Sr on Hf's site next to Zr on Hf's site in monoclinic HfO2 (space group P21/c) (charge -1, spin 1/2, about C1 symmetry, nucleus: Hf with 7 O at 1.97 to 2.28 Å, 2.1 Å from the atom with the most spin) was studied in r2SCAN on HSE06 geometries (remark: the isotropic part lacks core polarization), where its A_iso(¹⁷⁷Hf) equals -19.5 MHz and its ¹⁷⁷Hf dipolar HFC A_dip (A∥ = A_iso + 2A_dip) equals -1.07 MHz.
Within HSE06 on r2SCAN geometries, an O atom (bonded to 2 Ga and 1 Zn; 3.25 Å from the defect) at an O vacancy with one H 3.7 Å away (charge -1; as H on metal; the missing O was bonded to 1 In, 1 Ga and 2 Zn; the metals nearest to the vacant site are Ga at 1.2 Å, Ga at 1.7 Å, Ga at 2.8 Å, Zn at 3.0 Å and In at 3.3 Å) in amorphous InGaZnO4 cooled from the melt at 3 K/ps (remark: such values missed their lab check; a learned potential made the glass; it may ionize in a larger cell; metals trap two of the electrons, and in HSE06 such forms are almost never as stable as charge +1) is found to have a NQCC C_Q for ¹⁷O of 5.21 MHz.
Platinum on the tantalum site in tantalum nitride (TaN) (space group P-62m, hexagonal) (the lowest of the inequivalent sites, rich limits set by the pure elements or spontaneous vacancies, ignoring other compounds) was studied in optB86b-vdW on r2SCAN geometries (remark: not checked against measurements; may not be converged with the cell's size), where its Pt impurity formation energy in the Ta-rich limit, referenced to bulk Pt equals 4.04 eV and its Pt impurity formation energy in the N-rich limit, referenced to bulk Pt equals 1.36 eV.
P21/c HfO2 with 6.25% of the cations replaced by La and 6.25% by V (stress-free, one quasi-random Hf28La2V2O64 cell) was studied in r2SCAN (remark: not checked against measurements), where its shortest edge length of the pseudo-cubic unit cell equals 5.138 Å, its middle pseudocubic lattice parameter equals 5.167 Å and its length of the longest pseudocubic cell edge equals 5.385 Å.